Computed values

Crystal & Symmetry & System & Method & Remark & Result \\
\hline
wurtzite AlN & P63mc & S on N's site next to a vacancy of Al, charge +1, spin 3/2, about Cs symmetry, nucleus: N with 4 Al at 1.89 Å, 2.87 Å from the atom with the most spin, mean of 2 alike & HSE06 & the ground state is unsure & isotropic ¹⁴N hyperfine coupling a 1.41 MHz; axial ¹⁴N hyperfine coupling b (A∥ = a + 2b) 0.78 MHz; quadrupole coupling eQVzz/h of ¹⁴N 0.12 MHz; field-gradient asymmetry η 0.82; net spin on the atom (in its Voronoi cell) 0.039 electrons; net s spin on the atom (in its PAW sphere) 0.002 electrons \\
h-BN & - & N–H defect pair (N$_\text{B}$–H$_\text{i}$), at the measured lattice, charge -2, spin 1/2, about C1 symmetry, nucleus: N with 3 B at 1.42 to 1.53 Å, 2.49 Å from the atom with the most spin & r2SCAN on HSE06 geometries & in a test radical the isotropic part was over 25% off the all-electron value & isotropic ¹⁴N hyperfine coupling a 7.55 MHz; axial ¹⁴N hyperfine coupling b (A∥ = a + 2b) 1.17 MHz \\